{"compound": "CdSnTe2", "space_group": "R-3m", "system": "(11-20) surface, 6.7 Å film", "method": "optB86b-vdW", "D(E) averaged from about 0.2 eV below to about 0.2 eV above E_F [states/eV per atom]": 0.343}
{"compound": "C54 TiSi2", "space_group": "Fddd", "system": "(001) surface, 10.7 Å film", "method": "DFT-PBE", "D(E) averaged from about 0.2 eV below to about 0.2 eV above E_F [states/eV per atom]": 0.616}
{"compound": "(001) Nb2VCN2 surface", "space_group": "I4/mmm", "system": "13.4-Å-thick slab", "method": "DFT (r2SCAN)", "D(E) averaged from about 0.2 eV below to about 0.2 eV above E_F [states/eV per atom]": 0.539}
{"compound": "(11-20) CoCu surface", "space_group": "P-6m2", "system": "7.4-Å-thick slab", "method": "DFT-PBEsol", "D(E) averaged from about 0.2 eV below to about 0.2 eV above E_F [states/eV per atom]": 1.110, "spin polarisation in the vicinity of the Fermi level [%]": -72.94, "highest spin magnetic moment among all atomic sites [Bohr magnetons]": 1.802}
{"compound": "(110) CsCl-type LaHg surface", "system": "13.8-Å-thick slab", "method": "DFT-PBE", "D(E) averaged from about 0.2 eV below to about 0.2 eV above E_F [states/eV per atom]": 1.302}
{"compound": "(111) NiTi2 surface", "space_group": "Fm-3m", "system": "10.1-Å-thick slab", "method": "DFT-PBE", "D(E) averaged from about 0.2 eV below to about 0.2 eV above E_F [states/eV per atom]": 1.793}
{"compound": "PdSe2", "space_group": "Pa-3", "system": "(110) surface, 6.6 Å film", "method": "DFT (LDA)", "D(E) averaged from about 0.2 eV below to about 0.2 eV above E_F [states/eV per atom]": 0.627}
{"compound": "Ta2W", "space_group": "Fmmm", "method": "vdW-DF-cx", "D(E) averaged from about 0.2 eV below to about 0.2 eV above E_F [states/eV per atom]": 0.911, "average Fermi velocity [10⁵ m/s]": 5.705}
{"compound": "Ru3Rh", "space_group": "Pmmn", "method": "DFT-PBEsol", "D(E) averaged from about 0.2 eV below to about 0.2 eV above E_F [states/eV per atom]": 1.003}
{"compound": "(010) W2MoGe2Si4 surface", "space_group": "Imm2", "system": "19.6-Å-thick slab", "method": "WC", "D(E) averaged from about 0.2 eV below to about 0.2 eV above E_F [states/eV per atom]": 0.398}
{"compound": "PtNiGe2", "space_group": "Pmc21", "system": "(010) surface, 6.1 Å film", "method": "r2SCAN+rVV10", "D(E) averaged from about 0.2 eV below to about 0.2 eV above E_F [states/eV per atom]": 0.609}
{"compound": "CdZn", "space_group": "P-6m2", "method": "PW91", "D(E) averaged from about 0.2 eV below to about 0.2 eV above E_F [states/eV per atom]": 0.316, "average Fermi velocity [10⁵ m/s]": 11.97}
{"compound": "(100) Re3Ir surface", "space_group": "I4/mmm", "system": "5.8-Å-thick slab", "method": "DFT-PBEsol", "D(E) averaged from about 0.2 eV below to about 0.2 eV above E_F [states/eV per atom]": 1.315}
{"compound": "VWSi4", "space_group": "C2/m", "method": "optB86b-vdW", "D(E) averaged from about 0.2 eV below to about 0.2 eV above E_F [states/eV per atom]": 0.338}
{"compound": "(100) TiVGe2Si2 surface", "space_group": "C2", "system": "4.2-Å-thick slab", "method": "DFT (LDA)", "D(E) averaged from about 0.2 eV below to about 0.2 eV above E_F [states/eV per atom]": 0.590}
{"compound": "(110) TaRu2Al surface", "space_group": "P4/mmm", "system": "8.8-Å-thick slab", "method": "DFT (r2SCAN)", "D(E) averaged from about 0.2 eV below to about 0.2 eV above E_F [states/eV per atom]": 0.540}